Simulation summary

| compound | space group | functional | c$_{13}$ [GPa] | c$_{33}$ [GPa] | c$_{44}$ [GPa] | VRH Poisson's ratio | polycrystalline longitudinal sound velocity [km s⁻¹] | v$_{t}$ (polycrystal) [km s⁻¹] |
|---|---|---|---|---|---|---|---|---|
| ZrRuPdGa | #119 | HSE06 | 157.8 | 253.6 | 85.83 | 0.332 | 5.378 | 2.695 |
| ordered MgSe$_{0.5}$Te$_{0.5}$ | #166 | HSE06 | 32.21 | 109.4 | 38.03 | 0.230 | 4.869 | 2.882 |